Simulation summary

Crystal; System; Theory; Remark; Result
carbon substituting for oxygen together with added hydrogen near the amorphous HfO2/amorphous InGaZnO4 interface; 6.7 Å from interface 1 on the amorphous InGaZnO4 side; HSE06; "one site in one model; a metastable level; the glass itself may hold the carrier; the passivant doesn't stay bonded at the defect; includes a wider rearrangement of the stack; this method missed its lab check"; "ε(+2/+1) − E_VBM, a-InGaZnO4 2.52 eV; ε(+1/0) − E_VBM, a-InGaZnO4 2.42 eV"
interstitial Zn near a-SiO2 on a-InGaZnO4, model 2; depth of 0.7 Å in amorphous SiO2 from interface 1, 4 O neighbor(s) in charge state +2, 4 O neighbor(s) in charge state 0; HISS; "one site in one model; includes a wider rearrangement of the stack; not converged with the cell's size; the same calculation in HSE06 missed its lab check"; ε(+2/0) − E_VBM, a-InGaZnO4 3.03 eV
C on O's site near the interface of amorphous Al2O3 on amorphous InGaZnO4; 1.2 Å into the amorphous InGaZnO4 from interface 1; HISS; "one site in one model; one charge is only metastable; a nearby site is lower; a lower state of another sort isn't counted; includes a wider rearrangement of the stack; an unsure charge correction; its depth differs with its charge; the same calculation in HSE06 missed its lab check"; ε(+6/+5) − E_VBM, a-InGaZnO4 5.00 eV